DFT results

CSi₅ [Cm], Sb at the Si position (Sb_Si) (site 5 of 10), 5% Sb-doped
functional: r²SCAN
unit cell dimension a: 11.87 Å
length of lattice vector b: 3.686 Å
lattice parameter c: 10.26 Å
average distance from the impurity site to the 3 nearest atoms: 2.349 Å
relative change in volume per atom: 3.706 %